Relaxed structures from a DFT study of Zn2SnO4 (P4122) with Ta on 6.25% of the Zn sites (1.5×10²¹ cm⁻³); periodic array of neutral dopants, site beside 6 O, at the undoped r2SCAN lattice

They can include metastable forms, forms that only their symmetry keeps from distorting, and reference structures, such as a clean host or a free molecule. Many lattices were held, and may come from another functional.

A doped cell (32 O, 8 Sn, 1 Ta and 15 Zn atoms, net moment 0.9 μB), relaxed in r2SCAN on the undoped crystal's lattice:
56
Lattice="6.133 6.133 0 -6.133 6.133 0 0 6.133 8.6148" pbc="T T T"
Ta -0.002 1.39 0.001
O -4.588 6.225 0.017
Zn -0.001 7.495 0.003
Sn 2.965 7.547 0.016
O -1.56 2.855 0.072
O -1.531 6.132 0.072
O -1.552 9.078 0.072
Zn 1.543 4.561 1.104
Zn 1.535 10.67 1.123
O -0.016 1.575 2.006
O -2.899 7.706 2.07
O -0.031 7.707 2.077
O 3.234 7.673 2.088
Sn -1.486 3.099 2.195
O -0.065 4.547 2.218
O -2.946 4.582 2.227
Zn -1.342 6.147 2.172
Sn -1.411 9.205 2.157
O -2.931 10.692 2.221
O -0.091 10.759 2.205
Zn -1.472 12.254 2.221
Zn 1.555 7.691 3.239
Zn -4.51 7.703 3.25
O -1.565 9.339 4.235
Zn 0 4.752 4.312
O -1.542 6.1 4.252
O 4.558 9.351 4.252
Sn -3.068 10.819 4.309
Zn -0.003 10.888 4.305
Sn 3.065 10.884 4.309
O -1.566 12.21 4.263
O 1.562 6.076 4.354
O -4.572 9.339 4.383
O 1.573 9.351 4.366
O 1.54 12.234 4.365
Zn -1.628 7.703 5.366
Zn -1.559 13.823 5.379
Zn 1.467 6.122 6.393
Sn 1.483 9.233 6.423
O -3.206 10.693 6.397
O 0.061 10.681 6.399
O 2.943 10.716 6.391
O -6.045 10.76 6.415
Zn 1.339 12.28 6.446
O 2.894 7.672 6.53
O 0.027 13.839 6.542
O 2.895 13.839 6.548
Sn 1.407 15.338 6.462
O 0.011 7.708 6.613
Zn -1.547 10.695 7.514
Zn 4.594 10.668 7.496
O 1.556 8.988 8.547
O 1.528 12.266 8.547
O 1.548 15.212 8.546
O 4.585 12.356 8.604
Sn -2.968 13.68 8.603

A doped cell at another concentration (16 O, 4 Sn, 1 Ta and 7 Zn atoms, net moment 0.8 μB), relaxed in r2SCAN on the undoped crystal's lattice:
28
Lattice="6.133 0 0 0 6.133 0 0 0 8.6148" pbc="T T T"
O 4.953 3.103 0.163
O 5.283 5.659 0.238
Zn 1.405 4.534 1.061
O 6.107 1.578 2.071
O 3.246 1.613 2.151
Sn 4.685 3.114 2.196
O 3.181 4.595 2.202
Zn 4.711 6.129 2.226
O 6.116 4.536 2.397
Zn 1.608 1.583 3.243
O 4.526 3.225 4.261
Sn 3.036 4.711 4.288
O 4.551 6.078 4.277
O 1.573 3.216 4.394
Zn 6.123 4.771 4.353
O 1.558 6.099 4.357
Zn 4.483 1.573 5.341
Zn 1.438 0.017 6.405
O 2.806 1.559 6.385
Sn 1.46 3.078 6.449
O 0.128 4.592 6.361
O 2.974 4.558 6.403
O 6.098 1.599 6.561
Zn 4.632 4.5 7.453
O 1.561 0.06 8.55
O 1.572 2.812 8.528
Sn 3.163 1.328 8.559
Ta 5.937 1.291 8.607

A doped cell (32 O, 8 Sn, 1 Ta and 15 Zn atoms, net moment 0.7 μB), relaxed in r2SCAN on the undoped crystal's lattice:
56
Lattice="6.133 6.133 0 -6.133 6.133 0 0 6.133 8.6148" pbc="T T T"
Zn 0.031 7.511 0.018
Sn -3.033 7.562 0.018
O -1.553 6.2 0.074
O -1.57 9.019 0.09
O -1.169 3.184 0.152
O 5.254 5.657 0.175
Zn 1.49 4.546 1.089
Zn 1.478 10.694 1.063
O -0.05 1.579 2.05
O -2.921 7.725 2.082
O -0.046 7.701 2.104
Sn -1.476 3.119 2.181
O -2.962 4.589 2.229
Zn -1.366 6.146 2.166
O 3.233 7.734 2.157
Sn -1.415 9.208 2.16
O -2.924 10.709 2.208
Zn -1.434 12.255 2.222
O -0.052 4.59 2.293
O -0.021 10.66 2.336
Zn -4.546 7.695 3.245
Zn 1.573 7.711 3.231
O -1.6 9.336 4.229
O 4.547 9.359 4.246
Zn 0.005 4.785 4.313
O -1.575 6.086 4.256
Sn -3.078 10.831 4.294
Zn -0.007 10.865 4.335
Sn 3.052 10.855 4.307
O -1.569 12.203 4.273
O 1.544 12.209 4.346
O 1.582 6.104 4.381
O 1.591 9.327 4.427
O -4.565 9.353 4.354
Zn -1.641 7.701 5.348
Zn -1.576 13.833 5.369
O -6.018 10.72 6.348
Zn 1.467 6.123 6.435
O -3.181 10.689 6.378
O 0.089 10.706 6.382
O 2.965 10.684 6.4
Zn 1.338 12.303 6.425
O 2.813 13.813 6.381
Sn 1.436 15.324 6.436
Sn 1.465 9.221 6.469
O 0.007 13.862 6.533
O -0.004 7.719 6.565
O 2.911 7.702 6.556
Zn 4.635 10.55 7.446
Zn -1.524 10.775 7.512
O 1.511 8.967 8.546
O 1.538 12.269 8.544
O 1.638 15.177 8.513
Ta -0.24 7.445 8.597
O -4.576 12.385 8.568
Sn 3.097 13.6 8.556
